Calculated properties

crystal, symmetry, functional, result
Pd-Pt-Al compound Pd6Pt3Al, P21/m, DFT (r2SCAN), electric field gradient Vzz at Al 0.75 ×10²¹ V/m²; asymmetry parameter of the electric field gradient at Al 0.93; magnitude of CQ(Al) 2.66 MHz; highest NQR transition frequency for Al 0.711 MHz
C18H10CuN4O4, P-1, r2SCAN+rVV10 shifted to the HSE06 gap, real part of the refractive index at 589 nm with the electric field 39° off the b axis 1.61; 589 nm refractive index along an indicatrix axis inclined at 33° to a 1.97; refractive index n for 589 nm light polarised at 29° to the c axis 2.08
barium tin antimonide Ba3Sn2Sb2, C2/m, hybrid DFT (HSE06), calculated E_gap 0.18 eV
Y6GeP2S3, C2/m, DFT (r2SCAN), compression modulus 87 GPa